{"formula": "RbNbS5", "sg": "P21/c", "case": "(001) surface", "xc": "DFT-r2SCAN", "surface energy γ [J m⁻²]": 0.1}
{"formula": "RuAsTe(100) surface", "sg": "P2_1/c, No. 14", "xc": "r2SCAN+rVV10", "surface energy γ [J m⁻²]": 1.1}
{"formula": "Cu2C6N5H4Br(110) surface", "sg": "Cc, No. 9", "xc": "r2SCAN+rVV10", "surface energy γ [J m⁻²]": 0.2}
{"formula": "Cd2(SO4)(OH)2(001) surface", "sg": "C2/c, No. 15", "xc": "DFT-r2SCAN", "surface energy γ [J m⁻²]": 0.4}
{"formula": "Zr6CoBi2(10-10) surface", "sg": "P-62m, No. 189", "case": "spin polarisation off", "xc": "DFT-r2SCAN", "surface energy γ [J m⁻²]": 1.3}
{"formula": "Sr2CeO4(010) surface", "sg": "Pbam, No. 55", "xc": "r2SCAN+rVV10", "surface energy γ [J m⁻²]": 1.1}
{"formula": "V3Fe(210) surface", "sg": "Pm-3n, No. 223", "case": "spin polarisation off", "xc": "DFT-PBEsol", "surface energy γ [J m⁻²]": 3.3}
{"formula": "K2AgP(311) surface", "sg": "Cmcm, No. 63", "xc": "DFT-r2SCAN", "remark": "perhaps lowered by a distortion", "surface energy γ [J m⁻²]": 0.5}
{"formula": "Ca4Ni3In16(203) surface", "sg": "P4/mmm, No. 123", "case": "spin polarisation off", "xc": "DFT-r2SCAN", "surface energy γ [J m⁻²]": 0.8}
{"formula": "Ca3Zr2O7(111) surface", "sg": "Cmcm, No. 63", "xc": "DFT-r2SCAN", "remark": "perhaps lowered by a distortion", "surface energy γ [J m⁻²]": 1.1}
{"formula": "ordered ZnTe0.5S0.5(110) surface", "sg": "P-4m2, No. 115", "xc": "r2SCAN+rVV10", "surface energy γ [J m⁻²]": 0.6}
{"formula": "Zr5O2N(110) surface", "sg": "C2/c, No. 15", "xc": "DFT-r2SCAN", "surface energy γ [J m⁻²]": 1.8}
{"formula": "NaTaO3(01-15) surface", "sg": "R-3c, No. 167", "xc": "DFT-r2SCAN", "surface energy γ [J m⁻²]": 1.2}
{"formula": "La2In3Sn3(001) surface", "sg": "P4mm, No. 99", "xc": "DFT-r2SCAN", "surface energy γ [J m⁻²]": 0.8}
{"formula": "Ga3BO6", "sg": "Pnma", "case": "(011) surface", "xc": "DFT-r2SCAN", "surface energy γ [J m⁻²]": 1.2}
{"formula": "Mn8Co", "sg": "I4/mmm", "case": "(110) surface", "xc": "DFT-r2SCAN", "surface energy γ [J m⁻²]": 1.8}